[PBEsol] 2×1-reconstructed (100) face of silicon with each row consisting of identically oriented OH–Si–Si–H dimers, band of the Si-O stretch of OH bonded to Hf and Si (one mode per cell) at the reacting site before the step O-H* + O-HfCl3* → (O)2HfCl2* + HCl (earlier: HfCl4 binds at O-H and loses Cl as HCl), 1.2 nm² cell (remark: not checked against measurements; rough, from few k-points): infrared intensity (per cell, summed over both in-plane directions) = 100 km/mol
[r2SCAN+rVV10] extra oxygen atom in an interstitial position near the boundary between Al2O3 (amorphous) and MoS2 (monolayer), 0.4 Å into the monolayer MoS2 from interface 1, bonded to 1 S at charge 0, bonded to 2 Al + 1 H at charge -2, Fermi level at the VBM of monolayer MoS2, against O2 molecules (remark: one site in one model; the defect moves or rebonds away from this site; its depth differs with its charge; not checked against measurements): formation energy (charge -1) = 2.07 eV, formation energy (charge -2) = 3.24 eV
[HSE06//r2SCAN+rVV10] rearranged NH2/NH-terminated amorphous Si3N4 after adsorption of 5.2 HF/nm², 1.16 nm² cell (remark: a rebuilt layer, which a real surface needn't reach; one patch of a glass that a learned potential made; the starting surface has a lower form): shift of the vacuum level from the unmodified surface (against the potential deep in the slab) = 0.44 eV
[rev-vdW-DF2] Al(N(CH3)2)3 adsorbed on Al/Cu-terminated η2-CuAl(001) (axes b < c < a) (remark: this method missed its lab check on binding energies): harmonic free energy of adsorption at 10 Pa (200 °C) = -1.52 eV, harmonic free energy of adsorption at 10 Pa (300 °C) = -1.22 eV, harmonic free energy of adsorption at 10 Pa (400 °C) = -0.92 eV
[r2SCAN ΔSCF on r2SCAN+rVV10 geometries] pristine Pt(111), C atom (in C2H5; bonded to 2 H and C, and to Pt of the surface; one of 2 alike) of reacted GaEt3 (split into C2H5Ga (on Pt) and 2 × C2H5 (on Pt)), coverage 0.94 per nm² (remark: its lab check passed, but had no case like this; other products may be lower): core-level C 1s binding energy (from the Fermi level, calibrated to one measured line) = 283.27 eV
[HSE06 on r2SCAN geometries] cubic SiC (3C, F-43m) doped with 7.6×10²⁰ cm⁻³ S (1.56% of the Si sites), periodic array of neutral dopants, at the undoped r2SCAN lattice, site symmetry -43m, no spin-orbit coupling (remark: this method missed its lab check; another form is close in energy, and other methods may prefer it): computed change in the band gap (undoped host with as many electrons in jellium) = -0.058 eV, optical effective mass (undoped host with as many electrons in jellium) = 0.357 m_e, unscreened plasma energy (undoped host with as many electrons in jellium) = 2.41 eV
[HISS] V_O with 2 N substituted for 2 adjacent O near the amorphous SiO2/amorphous InGaZnO4 interface (model 2), 0.5 Å into the amorphous InGaZnO4 from interface 2 (remark: one site in one model; a metastable level in HSE06; the glass itself may hold the carrier; involves a charge at which two N have bonded as N2 or its anion; a nearby site is lower; a lower state of another sort isn't counted; the defect moves or rebonds away from this site; includes a wider rearrangement of the stack; an unsure charge correction; the same calculation in HSE06 missed its lab check): transition level above valence band of amorphous InGaZnO4 (+3/+2) = 2.67 eV
[transition-state theory on r2SCAN+rVV10] single Bi atom adsorbed on W(100) (remark: this method missed its lab check on barriers; the slab's magnetism may be an artefact): rate per path of hopping in the second easiest direction (25 °C) = 5e-09 s⁻¹, rate per path of hopping in the second easiest direction (100 °C) = 7.2e-05 s⁻¹, rate per path of hopping in the second easiest direction (250 °C) = 4.0 s⁻¹, rate per path of hopping in the second easiest direction (400 °C) = 1700 s⁻¹
[optB88-vdW//rev-vdW-DF2] the reaction Al(N(CH3)2)F2* → AlF2* + N(CH3)2* on Al-terminated NiAl(100) (remark: the same calculation in rev-vdW-DF2 missed its lab check): activation barrier from the adsorbed reactant = 0.86 eV, energy of the transition state relative to the gas-phase reactant = -2.31 eV
[LAK on r2SCAN+rVV10 geometries] 2H-MoS2 (P63/mmc) with Br on 1% of the S sites (3.7×10²⁰ cm⁻³), bulk layered crystal, periodic array of neutral dopants, at the undoped r2SCAN+rVV10 lattice, site symmetry m, no spin-orbit coupling (remark: not checked against measurements; another form is close in energy, and other methods may prefer it; other states lie between the host-like edges): computed change in the band gap on doping (between the host-like band edges) = -0.011 eV
[HSE06-D3(BJ) on r2SCAN+rVV10 geometries] ZrSSe-on-PtSe2 bilayer, AbC BcA stacked, with the ZrSSe layer ordered S-Zr-Se upward, sites lettered from the bottom, anions in capitals, strained to a common lattice (remark: not checked against measurements): electrostatic potential step (vacuum above minus below) = -79.4 mV
[HSE06 ΔSCF on r2SCAN+rVV10 geometries] (0001) face of wurtzite-structure ZnO after hydroxylation, carrying 5.6 OH bridges per nm², surface Zn atom (bonded to 3 O, and to F of the adsorbate; 1.2 Å below the adsorbate-free surface's top heavy atom) beside reacted NF3 (split into NO (with O from the slab, on O) and 3 × F (on Zn)), coverage 0.92 per nm² (remark: its lab check passed, but had no case like this; the slab has an unscreened polarization field; the slab's own field lowers the top's lines by roughly 0.2 eV against the substrate's; other products may be lower): core-level Zn 2p3/2 binding-energy shift (relative to the substrate's own line) = 0.24 eV